At the r²SCAN level, orthorhombic Mg5TiIr6 [Immm] shows a Bader partial charge averaged over Mg sites of 1.62 e, a Bader partial charge averaged over Ti sites of 1.62 e and a Bader partial charge averaged over Ir sites of -1.62 e.